Calculated properties

A (10-2)-oriented surface of SrSnSiO5 (space group C2/c, no. 15) (terminated by 2 O over SrSnSiO) was studied in r2SCAN, where its filled surface states above valence top equals 0.96 eV, its empty surface states below conduction bottom equals 0.70 eV and its tensile surface stress averaged over directions equals -0.1 N/m.
The (121) surface of BiNbO4 (space group Pnna) (ending in O over O and 2 O) was studied in r2SCAN, where its filled surface states above valence top equals 0.23 eV, its empty surface states below conduction bottom equals 0.10 eV and its tensile surface stress averaged over directions equals 1.0 N/m.
Within r2SCAN, the (110) surface of Ba2MgSi2O7 (space group C2/c) (ending in O over O and Si) is found to have a filled surface states above valence top of 0.53 eV, an empty surface states below conduction bottom of 0.31 eV and a tensile surface stress averaged over directions of 0.6 N/m.
Within r2SCAN+rVV10, a (011)-oriented surface of Th(C2O4)2·2H2O (space group C2/c, no. 15) (terminated by 4 O over O) is found to have a filled surface states above valence top of 0.49 eV, an empty surface states below conduction bottom of 0.17 eV and a tensile surface stress averaged over directions of 0.8 N/m.
Within r2SCAN, a (100)-oriented surface of Al2Ge2O7 (space group P21/c, no. 14) (terminated by O over Al) is found to have a filled surface states above valence top of 0.30 eV and a tensile surface stress averaged over directions of 1.8 N/m.
Within r2SCAN+U, a (010)-oriented surface of CaMn2O4 (space group Pbcm, no. 57) (terminated by 2 O over 2 Mn) is found to have a filled surface states above valence top of 0.60 eV, an empty surface states below conduction bottom of 0.39 eV and a tensile surface stress averaged over directions of -0.2 N/m.
Within r2SCAN+rVV10, a (01-15)-oriented surface of C18H6Ca3O12 (space group R-3, no. 148) (terminated by O (out of CO3) over CO2 (out of CO3), H and HC3O) is found to have a filled surface states above valence top of 1.51 eV and a tensile surface stress averaged over directions of -0.3 N/m.
Within r2SCAN, a (1110)-oriented surface of ordered Mg0.8Cd0.2S (space group I-4m2, no. 119) (terminated by Mg4CdS5 over Mg4CdS5) is found to have a filled surface states above valence top of 0.11 eV and a tensile surface stress averaged over directions of 0.0 N/m.
Within r2SCAN, a (110)-oriented surface of AgBi3O6 (space group P2/m, no. 10) (terminated by O over O and O) is found to have a filled surface states above valence top of 0.36 eV and a tensile surface stress averaged over directions of 0.0 N/m.
A (001)-oriented surface of CaFeF5 (space group P21/c, no. 14) (terminated by half a layer of F over F, Fe, F, F, F, 2 Ca, F, F, F, Fe, F, 2 F and F) was studied in r2SCAN+U, where its filled surface states above valence top equals 0.34 eV, its empty surface states below conduction bottom equals 0.10 eV and its tensile surface stress averaged over directions equals 0.4 N/m.
Within r2SCAN, the (10-1) surface of BiAl(BO3)2 (space group C2) (ending in O over O and O) is found to have a filled surface states above valence top of 0.69 eV and a tensile surface stress averaged over directions of -0.5 N/m.
A (101)-oriented surface of RbUO3Cl (space group P21/m, no. 11) (terminated by Cl (out of UCl) over O, U (out of UCl) and O) was studied in r2SCAN, where its filled surface states above valence top equals 0.35 eV and its tensile surface stress averaged over directions equals 0.0 N/m.
A (110)-oriented surface of defect chalcopyrite ZnGa2Te4 (terminated by half a layer of GaTe2 over Te) was studied in r2SCAN+rVV10, where its filled surface states above valence top equals 0.26 eV and its tensile surface stress averaged over directions equals 0.3 N/m.
A (01-1)-oriented surface of B-type Tb2Si2O7 (terminated by 3 O over O) was studied in r2SCAN (remark: 4f levels left out), where its filled surface states above valence top equals 0.29 eV, its empty surface states below conduction bottom equals 0.12 eV and its tensile surface stress averaged over directions equals 2.8 N/m.
Within r2SCAN+U, a (001)-oriented surface of beta-Mo8O23 (terminated by half a layer of O over MoO, half a layer of O and 2 O) is found to have a filled surface states above valence top of 0.11 eV and a tensile surface stress averaged over directions of 0.4 N/m.
A (100)-oriented surface of Mg2SnO4 (space group P4122, no. 91) (terminated by half a layer of O over half a layer of Mg, half a layer of O and MgSn) was studied in r2SCAN, where its filled surface states above valence top equals 1.24 eV, its empty surface states below conduction bottom equals 0.46 eV and its tensile surface stress averaged over directions equals 0.3 N/m.